Simulation summary

## ordered W0.5Mo0.5S0.5Se1.5, neutral V_Se (site 2 of 3) in a sheet, calculated in a cell of 36 atoms
DFT (PBEsol) results
computed maximum gap around the Fermi energy: 1.072 eV
computed energy gap between occupied and unoccupied states: 1.072 eV

## Zn8S3Se4Te (space group Pm), Sb substituting for S (site 1 of 3), 1 in 6
DFT (r2SCAN) results
remark: doubtful: the moment doesn't fit the electron count, so bands are partly filled on this k-mesh
computed maximum gap around the Fermi energy: 0.923 eV
computed energy gap between occupied and unoccupied states: 0.000 eV

## Ga3AlN4 (space group Fmm2), neutral O interstitial, 32-atom cell
DFT (PBEsol) results
computed maximum gap around the Fermi energy: 1.842 eV
computed energy gap between occupied and unoccupied states: 1.842 eV
experiment: Al0.25Ga0.75N (alloy, amorphous): optical gap 4.1 eV (film, from transmission cutoff near 300 nm, UV-visible transmission)

## YFBr2, neutral Y vacancy in a sheet, 36-atom cell
r²SCAN+rVV10 results
computed maximum gap around the Fermi energy: 2.188 eV
computed energy gap between occupied and unoccupied states: 0.140 eV

## Ga11NbSe18 (space group P1, #1)
DFT (r2SCAN) results
computed maximum gap around the Fermi energy: 0.891 eV
computed energy gap between occupied and unoccupied states: 0.891 eV

## ordered Mg0.25Hg0.75Se0.5Te0.5 (space group Pmm2, #25), Ga_Hg (next to 2 Se and 2 Te), 1-in-12 replacement
hybrid DFT (HSE06) results
computed maximum gap around the Fermi energy: 0.349 eV
computed energy gap between occupied and unoccupied states: 0.000 eV

## O4SrW (space group C2/c, #15), K_Sr, 1-in-4 replacement
WC results
computed maximum gap around the Fermi energy: 4.428 eV
computed energy gap between occupied and unoccupied states: 0.000 eV

## Mg3N2 (space group Ia-3, #206), Br_N (site 2 of 2), 1-in-16 replacement
hybrid DFT (HSE06) results
remark: doubtful: the moment doesn't fit the electron count, so bands are partly filled on this k-mesh
computed maximum gap around the Fermi energy: 1.731 eV
computed energy gap between occupied and unoccupied states: 0.000 eV
total spin magnetic moment of the cell: 1.25 μ_B
maximum spin magnetic moment on a single atom: 0.031 μ_B
experiment: undoped Mg3N2 (anti-bixbyite, Ia-3): band gap 2.8 eV

## ordered InP0.5As0.5 (space group P3m1, #156)
hybrid DFT (HSE06) results
computed maximum gap around the Fermi energy: 0.759 eV
computed energy gap between occupied and unoccupied states: 0.759 eV

## Cd5MgTe6 (space group P-4m2, #115), Cl_Te (site 1 of 3), 1-in-12 replacement
hybrid DFT (HSE06) results
computed maximum gap around the Fermi energy: 1.393 eV
computed energy gap between occupied and unoccupied states: 0.000 eV

## cubic Mg2Si, Nb_Mg, 3.85% Nb doping
DFT (LDA) results
computed maximum gap around the Fermi energy: 0.435 eV
computed energy gap between occupied and unoccupied states: 0.000 eV
experiment: undoped Mg2Si (cubic, Fm-3m): band gap 0.77 eV

## OsSi2 (space group Cmce), Mn substituting for Os (site 2 of 2), 1 in 8
rVV10 results
remark: doubtful
computed maximum gap around the Fermi energy: 0.417 eV
experiment: undoped OsSi2 (Cmce): band gap 1.4 eV (approximate, from intrinsic conduction, high-temperature resistivity)

## CuIn2LiS4 (space group I-4, #82), neutral V_Li, calculated in a cell of 40 atoms
DFT (PBEsol) results
computed maximum gap around the Fermi energy: 0.877 eV
computed energy gap between occupied and unoccupied states: 0.000 eV

## As3Ga7P4 (space group Cm, #8)
DFT (PBEsol) results
computed maximum gap around the Fermi energy: 1.047 eV
computed energy gap between occupied and unoccupied states: 1.047 eV

## ordered GaTe0.5Se0.125S0.375 (space group Pm, #6), P_Te (site 4 of 4), 1-in-8 replacement
r²SCAN+D3(BJ) results
computed maximum gap around the Fermi energy: 0.812 eV
computed energy gap between occupied and unoccupied states: 0.000 eV

## Sn4S3Se4Te (space group R3m), neutral Te-on-Sn antisite (next to 3 S and 3 Se), 24-atom cell
hybrid DFT (HSE06) results
computed maximum gap around the Fermi energy: 0.633 eV
computed energy gap between occupied and unoccupied states: 0.633 eV